DFT results

compound & space group & case & method & remark & result & expt. \\
\hline
Pt3SeS3Te2 & P3m1, No. 156 & P3m1 configuration, 0% heteroatomic pairs & OFR2 & doubtful: it includes the strain energy of another functional's geometry & energy per atom referenced to the P3m1-ordered phase with 33% unlike pairs 5.970 meV atom⁻¹ & - \\
Mg2V3O8 & C2/m & -3% biaxial strain in the (001) plane & WC & - & D(E) averaged from about 0.4 eV below to about 0.4 eV above E_F 0.311 states/eV per atom; spin polarisation in the vicinity of the Fermi level 49.50 %; highest spin moment of any atom 0.734 μB & - \\
calcium oxide & Pm-3m, No. 221 & - & HSE06 & - & theoretical minimum direct energy gap 4.845 eV; directionally averaged hole effective mass (harmonic mean) 0.726 m_e & CaO (phase not stated): smallest direct gap = 6.93 eV (85 K, from exciton states) \\
PuZn2 & Fd-3m, No. 227 & - & rev-vdW-DF2 & - & magnetic moment per atom 1.79 μB per atom & - \\